DFT results

formula	system	theory	remark	activation energy for reaction out of the adsorbed state from the Arrhenius equation at 250 °C [eV]	log k (base 10, k in s⁻¹) for the surface reaction from the adsorbed state at 250 °C	log10 k_r (reverse reaction, k_r in s⁻¹) at 250 °C	E_A (Arrhenius) for volatile product desorption at 250 °C [eV]	lg(k_des/s⁻¹) for gaseous product desorption, T = 250 °C	log10 of the reaction probability at 250 °C
a-SiO2 (4.1 OH/nm²)	reaction O-H* + HfCl4 → O-HfCl3* + HCl at a full inhibitor layer of 1,2,4-triazole (bound by triazole + OH* → C2H2N3* + H2O; 3.4 per nm²), less one molecule per cell,, surface cell area 1.45 nm², p = 10 Pa	transition-state theory on HSE06-D3(BJ)//r²SCAN+rVV10	not checked against measurements; one patch of a glass that a learned potential made; the slab has a lower form; with estimated vibrations	0.76	5.8	5.9	0.39	11.9	0.0